Simulation summary

[r²SCAN+rVV10] supported W2 cluster on CH3-modified SiO2(101) (α-cristobalite phase, Si-CH3 density 4.9 nm⁻²) (remark: this method missed its lab check; reactions weren't searched for, so a lower one may exist): energy of a form that breaks surface bonds, relative to the lowest intact form = -0.80 eV
[r²SCAN+rVV10] Nb_6 on NH-terminated TiN(111), NH filling every site of the next N layer (remark: an idealized termination; this method missed its lab check; reactions weren't searched for, so a lower one may exist): energy of a form that breaks surface bonds, relative to the lowest intact form = -13.10 eV